Calculated properties

When hexagonal As3Ca2Mg2Ni in P63/mmc is calculated with DFT-r2SCAN, the mean Bader charge (Ca) is 1.45 e, the mean Bader charge (Mg) is 1.59 e, the mean Bader charge (Ni) is -0.24 e and the mean Bader charge (As) is -1.95 e.
When rhombohedral Co2Ir3 in R-3m is calculated with DFT-r2SCAN, the formation energy is 0.04 eV/atom.
We ran r2SCAN+rVV10 on Li4IBr2Cl in Pmn21 and found that its formation energy is -1.72 eV/atom.
When monoclinic NiSeO3·2H2O in P21/c is calculated with r2SCAN+U, the hole mass (at 14° from c) is 8.8 m_e, the hole mass (along b) is 11 m_e and the hole mass (at 14° from the normal to the bc plane) is 22 m_e.
When tetragonal MgPd12Y3 in P4/mmm is calculated with DFT-r2SCAN, the plasma frequency is 4.04 eV, the rms Fermi velocity is 3.81 ×10⁵ m/s, the resistivity times mean free path is 14.6 ×10⁻¹⁶ Ω m², the lowest plasma frequency is 3.38 eV, the highest plasma frequency is 4.34 eV and the resistivity times mean free path along best axis is 12.9 ×10⁻¹⁶ Ω m².
We ran r2SCAN+rVV10 on tetragonal Ag4GeSb3Sr2 in P-4m2 and found that its states at the Fermi level per eV per atom of its element (Sr 4d) is 0.18, its states at the Fermi level per eV per atom of its element (Ag 4d) is 0.073, its states at the Fermi level per eV per atom of its element (Ge 4s) is 0.032, its states at the Fermi level per eV per atom of its element (Ge 4p) is 0.33, its states at the Fermi level per eV per atom of its element (Sb 5s) is 0.012 and its states at the Fermi level per eV per atom of its element (Sb 5p) is 0.41.
When rhombohedral I6KLiSr2 in R3 is calculated with r2SCAN+rVV10, the calculated band gap is 4.70 eV.
When monoclinic KS8Sb5 in Pc is calculated with r2SCAN+rVV10, the volume is 25.8 Å³/atom.
We ran DFT-r2SCAN on Lu8Te in P-62m and found that its interband ε2 (3 eV) is 12 and its interband ε2 (5 eV) is 5.2.
We ran DFT-r2SCAN on Ca3Ag2 in Immm and found that its interband ε2 (0.5 eV) is 43, its interband ε2 (0.75 eV) is 31, its interband ε2 (1 eV) is 24, its interband ε2 (1.25 eV) is 19, its interband ε2 (1.5 eV) is 15 and its interband ε2 (2 eV) is 5.6.
We ran r2SCAN+rVV10 on Rb3Tl2PaSe6 in C2/m and found that its mean Bader basin volume (Rb) is 28.7 Å³, its mean Bader basin volume (Tl) is 26.3 Å³, its mean Bader basin volume (Pa) is 20.4 Å³ and its mean Bader basin volume (Se) is 36.9 Å³.
When monoclinic Cl8Cs3Fe2Tl in C2 is calculated with DFT-HSE06, the calculated band gap is 3.80 eV.
We ran DFT-r2SCAN on tetragonal CaMo2O8Sr in I-4m2 and found that its electron density of states mass is 1.3 m_e, its effective density of conduction states at 300 K is 3.5e+19 per cm³, its distance to the next conduction band is 0.52 eV, its hole mass is 6.3 m_e, its hole density of states mass is 11 m_e and its effective density of valence states at 300 K is 9.6e+20 per cm³.
When cubic Al2Ca3Pt6 in Im-3m is calculated with DFT-r2SCAN, the magnetisation is 0.017 T and the spin polarisation at Fermi level is 1 %.
When Mg2PdBi in Pmma is calculated with DFT-r2SCAN, the quadrupole coupling size (Bi) is 359 MHz and the highest NQR line (Bi) is 55.0 MHz.
We ran DFT-r2SCAN on tetragonal CaHfPt in P4/nmm and found that its formation energy is -0.84 eV/atom.
We ran DFT-r2SCAN on monoclinic Al4Pd2Y3 in C2/m and found that its field gradient Vzz (Pd) is 14.7 ×10²¹ V/m², its field gradient's asymmetry (Pd) is 0.09, its quadrupole coupling size (Pd) is 234 MHz and its highest NQR line (Pd) is 70.2 MHz.
We ran DFT-r2SCAN on tetragonal AlIn2Y in P4/mmm and found that its formation energy is -0.45 eV/atom.
When Y2InSn3 in Cmmm is calculated with DFT-r2SCAN, the states at the Fermi level is 0.42 per eV per atom.
When LiPbUCl6 in P-31c is calculated with r2SCAN+U, the energy above hull is 53 meV/atom and the density is 4.32 g/cm³.
We ran DFT-r2SCAN on orthorhombic Fe2MnSc2 in Pmmn and found that its mean Bader basin volume (Sc) is 12.0 Å³, its mean Bader basin volume (Mn) is 18.8 Å³ and its mean Bader basin volume (Fe) is 20.5 Å³.
We ran DFT-r2SCAN on tetragonal AlNi6Si in P4/mmm and found that its reflectance (450 nm) is 56 %, its reflectance (550 nm) is 61 %, its reflectance (633 nm) is 64 % and its reflectance (650 nm) is 65 %.
We ran DFT-r2SCAN on tetragonal AsMn2Ni9 in P4/mmm and found that its interband ε2 (3 eV) is 16 and its interband ε2 (5 eV) is 6.5.
When Rb2HAsO4·2H2O in P21/c is calculated with DFT-HSE06, the calculated least direct gap is 6.07 eV and the calculated band gap with spin-orbit coupling is 6.05 eV.